crystal	symmetry	case	theory	remark	result
Ti on W's site beside O on Se's site in free-standing monolayer 2H-WSe2	-	-	HSE06	not checked against measurements	formation energy when neutral (from hcp Ti, O2 gas, bcc W and solid Se) -2.40 eV
C interstitial at SiO$_2$/4H-SiC interfaces on the two polar faces	-	4.5 Å into the amorphous SiO2 from interface 2, the C face, (000-1), of 4H-SiC against SiO2, bonded to 1 O + 1 Si at charge +2, bonded to 1 O + 2 Si at charge -2, Fermi level at the VBM of 4H-SiC, against graphite	HISS	one site in one model; includes a wider rearrangement of the stack; probably a metastable form; not converged with the cell's size; not checked against measurements	formation energy (q = +2) 3.86 eV
bixbyite In$_2$O$_3$	#206	Mn$_{In}$ defect, Wyckoff position 24d, coordinated by 6 O at an average distance of 2.19 Å	HSE06	-	d$_{min}$(Mn–O), q = +2 1.89 Å; distance of the Mn atom from the lattice site, charge +2 0.11 Å; d$_{min}$(Mn–O), q = +1 1.93 Å; distance of the Mn atom from the lattice site, charge +1 0.04 Å; d$_{min}$(Mn–O), q = 0 1.93 Å; distance of the Mn atom from the lattice site, charge 0 0.09 Å
the gas-phase dissociative ionization e⁻ + GeCl2(SMe2) → GeCl2 + Me2S⁺ + 2 e⁻	-	-	B2GP-PLYP-D3(BJ)//ωB97X-D3(BJ)	not checked against measurements	thermochemical reaction threshold ΔE(0 K) 9.39 eV
HCl adsorbed on a free sheet of graphene	-	coverage 0.77 per nm², intact	r2SCAN+rVV10	-	shortest adsorbate-surface H(ads)···C(surf) contact (non-bonded) 2.43 Å; largest-magnitude change in Cl-H bond length on adsorption (signed) 0.007 Å
amorphous InGaZnO$_4$ generated with a cooling rate of 3 K/ps	-	Zn atom (bonded to 4 O; 3.69 Å from the defect) at interstitial H (charge -1; as a hydroxyl; nearest metals Zn at 2.2 Å, In at 2.6 Å, Ga at 2.6 Å, In at 2.7 Å and In at 2.8 Å)	r2SCAN	such values missed their lab check; a learned potential made the glass; metals trap two of the electrons, and in HSE06 such forms are almost never as stable as charge +1; includes a lasting rearrangement of the glass	C_Q (e²qQ/h) of ⁶⁷Zn 14.5 MHz; quadrupole asymmetry parameter η 0.88
aluminum replacing hafnium paired with a vacancy of oxygen at the 180-degree domain wall on (010) in polar orthorhombic (Pca21) HfO$_2$	-	tetragonal mode preserved across the wall, polar layers in registry, charge state +1, defect pair at (0, 0, 0) and (0.25, -0.25, -0.25) in the nonpolar parent cell, 3-fold coordinated O site, one pair per 53 Å² of wall, wall motion with O remaining inside its cation tetrahedron	r2SCAN on r2SCAN+rVV10 geometries	not checked against measurements; uncorrected for its images' field, which can attract the wall	ΔE‡ of the domain-wall step through the defect, easier direction 0.078 eV; migration barrier for the domain-wall step through the defect, harder direction 0.089 eV; maximum cumulative energy rise as the domain wall passes the defect, easier direction 0.543 eV; highest overall energy barrier for domain-wall motion past the defect in the harder direction 0.683 eV
gas-phase dissociative electron attachment e⁻ + TaEtCl → TaCl + C2H5⁻	-	-	B2GP-PLYP-D3(BJ)//ωB97X-D3(BJ)	not checked against measurements; a ground state's spin is unsure; spin-contaminated	thermochemical reaction threshold ΔE(0 K) 3.61 eV
Al,Ga-codoped polar orthorhombic (Pca2_1) ZrO$_2$ with Al on 6.25% and Ga on 6.25% of the cation sites and compensating vacancies on 3.12% of the O sites	-	fully relaxed, single Zr$_{28}$Al$_2$Ga$_2$O$_{62}$ SQS	r2SCAN	not checked against measurements; the polar phase is strongly distorted	a-axis length 5.282 Å; b-axis lattice parameter 5.045 Å; unit-cell dimension along the c axis 5.081 Å
gas-phase reaction SiMe3(OiPr) → SiMe2(OiPr) + Me	-	-	PBE0-D3(BJ)	-	DH_298 (bond dissociation enthalpy) 375.7 kJ/mol; ΔS of reaction at T = 298 K and p = 1 bar 170 J/(mol K)
amorphous In-Ga-Zn oxide (In:Ga:Zn = 1:4:1)	-	Zn atom (bonded to 4 O; 3.34 Å from the defect) at an O vacancy (charge 0; the missing O was bonded to 3 Ga; nearest metals Ga at 1.6 Å, Ga at 1.7 Å, Ga at 2.4 Å, Ga at 2.8 Å and Ga at 3.2 Å)	HSE06 on r2SCAN geometries	such values missed their lab check; a learned potential made the glass	C_Q (e²qQ/h) of ⁶⁷Zn 18.7 MHz
bare Mo(110) surface	-	O atom (in C5O5W; bonded to C, and to Mo of the surface) of the adsorbed product of the step W(CO)6 → W(CO)5* + CO*, adsorption density 0.89 nm⁻²	r2SCAN+rVV10	the product may have lower forms	d_O-C 1.29 Å; distance from adsorbate O to the bonded surface Mo atom 2.08 Å; height relative to the topmost heavy atom of the surface before adsorption 2.2 Å
SiI$_3$ adsorbed on Si-terminated PtSi(011) (axes b < a < c)	-	-	RPBE//rev-vdW-DF2	the same calculation in rev-vdW-DF2 missed its lab check; a pose with a barely broken bond is lower; some starts fell apart, so it may be short-lived	formation energy relative to HI(g), SiH$_4$(g) and H$_2$(g) -2.35 eV
amorphous Al$_2$O$_3$ with 7.2 OH/nm²	-	inhibitor layer of butyl(dimethylamino)dimethylsilane (bound by SiMe2(nBu)(NMe2) + H* → SiC6H15* + C2H7N), 0.9 molecules per nm² in a 1.11 nm² surface cell	r2SCAN+rVV10	one patch of a glass that a learned potential made; the slab has a lower form	projected vdW area of the molecules per unit surface area, overlaps counted once 0.42; maximum pinhole diameter 6.3 Å; mean top-atom height of the adsorbed molecules above the surface 3.9 Å
CuAl	#12	H$_{i}$ defect, cell_angle_beta 125	r2SCAN + defect scattering theory	not checked against measurements	isotropic average of the dilute-limit defect resistivity per at.% 2.17 μΩ cm per at.%; dρ_0,a/dc (c → 0) 2.81 μΩ cm per at.%; specific residual resistivity along the b axis (dilute limit) 1.57 μΩ cm per at.%; c-axis residual resistivity per atomic percent in the dilute limit 2.38 μΩ cm per at.%
native cobalt oxide, modelled as wurtzite CoO(0001) with 5.7 bridging OH/nm²	-	reaction O-H* + HfCl4 → O-HfCl3* + HCl, supercell area 1.40 nm², p$_{gas}$ = 10 Pa	transition-state theory on HSE06-D3(BJ)//r2SCAN+rVV10	r2SCAN+rVV10 missed its lab check on sticking probabilities; includes a rearrangement of the surface; other bonds change too; the products lie above the transition state; the saddle covers only an earlier part of the step; the saddle covers only part of the step; with estimated vibrations	Arrhenius activation energy at 250 °C, relative to the adsorbed state 0.59 eV; log10 of the forward rate constant from the adsorbed state (s⁻¹) at 250 °C 6.7
mono-H-terminated Si(111), one H per top-layer Si	-	etch step (*Si)GeBr3 + H(g) → *Si• + GeHBr3(g) (H• breaking the last Ge-Si back bond, from the Ge side), periodic surface cell, 1.15 nm² in area	r2SCAN+rVV10	this method missed its lab check on barriers; semilocal DFT tends to lower or remove radicals' barriers; the saddle covers only a later part of the step	energy of the transition state relative to the isolated reactants -0.14 eV
HfCl$_4$ on the chlorinated rutile TiO$_2$(110) surface carrying 2.6 terminal and 2.6 bridging Cl atoms per nm²	-	coverage 0.87 × 10¹⁴ cm⁻², molecular state	r2SCAN+rVV10	-	adsorbate net charge from Bader analysis 0.10 e; E$_{vac}$(after adsorption) − E$_{vac}$(before adsorption) 0.67 eV
amorphous In-Zn oxide (In:Zn = 1:1)	-	O atom (of a hydroxyl; neighbours Zn at 2.06 Å (which has 4 O), In at 2.28 Å (6 O), In at 2.29 Å (6 O); H at 0.972 Å; 0.97 Å from the defect) at interstitial H (charge +1; as a hydroxyl; nearest metals Zn at 2.5 Å, In at 2.6 Å, In at 2.6 Å, Zn at 2.6 Å and Zn at 2.9 Å), 1 eV broadening, energy scale calibrated to ZnO's measured peak	LAK with a full core hole on r2SCAN geometries	not checked against measurements; a learned potential made the glass; includes a lasting rearrangement of the glass	O K-edge σ$_{abs}$ at peak 1 of 2 1.58 Mb; cross section at the 2nd of 2 maxima in the O K-edge NEXAFS 0.95 Mb
gas-phase dissociative electron attachment e⁻ + HfCp(OH)3 → HfCp(OH)2 + OH⁻	-	-	PBE0-D3(BJ)//ωB97X-D3(BJ)	not checked against measurements	thermochemical reaction threshold ΔE(0 K) 3.61 eV
4H-SiC	#186	N$_{i}$ defect, 4H polytype, neutral, 1 unpaired electron	HSE06 (partly with r2SCAN force constants) + T-matrix	not checked against measurements; leaves out scattering by the defect's spin or reorientation; from a small supercell, whose images affect the defect strongly	resonance frequency for phonon scattering 6.2 THz
anation of aqueous [YF$_3$(H$_2$O)$_4$] by F⁻ to give [YF$_4$(H$_2$O)$_3$]⁻ and H$_2$O	-	-	r2SCAN-D4/SMD//B3LYP-D4 with no outer waters	the same calculation in ωB97M-V/SMD missed its lab check; the method's mean absolute error on like measurements is 8.8 log units	log10 of the complex formation constant at 25 °C 12.3
fcc Cu Σ3(112)[1$\bar{1}$0] symmetrical tilt grain boundary with Cl solute	-	preferred segregation site, areal solute density 1/0.63 nm⁻²	r2SCAN	-	d$_{min}$(Cl-Cu) at the Cl solute 2.39 Å; Bader charge on the Cl solute atom -0.61 e; Voronoi volume of the Cl solute 13.7 Å³
originally bare rutile-type SnO$_2$(110) slab with 0.8 O nm⁻² removed and 2 Cl added in place of each	-	periodic surface cell, 1.29 nm² in area	r2SCAN+rVV10	from a provisional projection; sensitive to the slab's thickness	⟨ICOHP⟩ of intact Sn–O back bonds, before modification, surface Sn sites taking up 1 added Cl -4.54 eV; average Sn-O back-bond ICOHP after surface modification (unbroken bonds, surface Sn with 1 added Cl) -4.61 eV
rutile-phase TiO$_2$	-	(100) film strained 25% of the way to the lattice of IrO2, space group P42/mnm, the ideal rutile cell's axes	r2SCAN+rVV10	not checked against measurements; functionals disagree on whether it's polar; its symmetry isn't settled; undoped rutile TiO2 comes out much too soft	ionic polarisation using formal charges 0.0 μC/cm²
NaHg$_2$	#191	geometry optimized at the r²SCAN level	LAK + Boltzmann transport with a constant mean free path	the same calculation in r2SCAN missed its lab check; the lattice has imaginary phonons at 295 K in one or more functionals; a component's sign depends on the scattering that is assumed	ordinary Hall effect (OHE) coefficient in a weak a-axis magnetic field at 295 K (negative for electrons) -0.983 ×10⁻¹⁰ m³/C; ordinary Hall coefficient R$_0$ in the low-field limit (T = 295 K, H ∥ c, negative for electrons) -0.140 ×10⁻¹⁰ m³/C; ordinary R$_H$ at 295 K (low-field limit, directional average, negative if electron-like) -0.702 ×10⁻¹⁰ m³/C
CH$_3$CH on Si-terminated NiSi$_2$(111)	-	-	RPBE//rev-vdW-DF2	the same calculation in rev-vdW-DF2 missed its lab check	reaction energy of formation from gaseous CH$_4$ and gaseous H$_2$ 2.36 eV
gas-phase reaction Cu(nacnac)(PF3) → Cu(nacnac) + PF3	-	nacnac: N,N'-dimethyl-2,4-pentanediiminato	a collision-limit estimate on CCSD(T)//PBE0-D3(BJ)	not checked against measurements	maximum possible log10 k∞ at 200 °C, k∞ in s⁻¹ 5.3; maximum possible log10 k∞ at 300 °C, k∞ in s⁻¹ 7.5; maximum possible log10 k∞ at 400 °C, k∞ in s⁻¹ 9.1
Heusler Pd$_2$HfAl	#225	geometry optimized at the r²SCAN level	r2SCAN + Boltzmann transport with a constant mean free path	not checked against measurements; the lattice has imaginary phonons at 295 K in one or more functionals	transverse orbital magnetoresistance ratio averaged over three axes for field times mean free path of 100 T nm 1.3 %; transverse orbital magnetoresistance ratio averaged over three axes for field times mean free path of 1000 T nm 42 %; longitudinal orbital magnetoresistance Δρ/ρ at Bℓ = 100 T nm, averaged over three axes 0.76 %; longitudinal orbital magnetoresistance Δρ/ρ at Bℓ = 1000 T nm, averaged over three axes 12 %
the gas-phase dissociative ionization e⁻ + Mg(iPr)Cl → Mg(iPr) + Cl⁺ + 2 e⁻	-	-	B2GP-PLYP-D3(BJ)//ωB97X-D3(BJ)	not checked against measurements	thermochemical reaction threshold ΔE(0 K) 17.66 eV
IrF$_5$ on Al/Ir-terminated IrAl(110)	-	-	detailed balance with unit sticking on rev-vdW-DF2	this method missed its lab check on binding energies; some starts fell apart, so it may be short-lived	log10(k$_{des}$/s⁻¹) at 200 °C -43.8; log10(k$_{des}$/s⁻¹) at 300 °C -32.8; log10(k$_{des}$/s⁻¹) at 400 °C -25.2
amorphous In-Zn oxide (In:Zn = 1:5)	-	In atom (bonded to 5 O at 2.04 to 2.20 Å), defect-free, quenched sample 2	HSE06 on r2SCAN geometries	such values missed their lab check, which had only other elements; a learned potential made the glass	C_Q (e²qQ/h) of ¹¹⁵In -110 MHz